crystal  symmetry  case  functional  remark  result
scheelite-type zirconium silicate  -  N$_{\mathrm{O}}$, at the allowed chemical potentials that minimize its formation energy  r²SCAN with HSE06 band edges  further charges may be stable  formation energy with Fermi level at valence band top (charge +2) -0.29 eV
zinc-blende GeSi  F-43m  Au on Si's site  HSE  further charges may be stable  zero phonon line (hole capture at charge -1) 0.58 eV; relaxation energy (hole capture at charge -1) 0.12 eV; mean phonon energy (hole capture at charge -1) 29 meV; emission peak if radiative (hole capture at charge -1) 0.45 eV; emission width at 300 K (hole capture at charge -1) 0.20 eV